{"formula": "ordered Ga0.125Al0.875N", "sg": "No. 8", "case": "point defect Mn_Al, an ordered alloy, on the 4b site with 4 N neighbours at a mean 1.89 Å", "xc": "r2SCAN", "local magnetic moment on the Mn atom in charge state 0, within its PAW sphere [μB]": 3.59, "local magnetic moment on the Mn atom in charge state -1, within its PAW sphere [μB]": 4.28}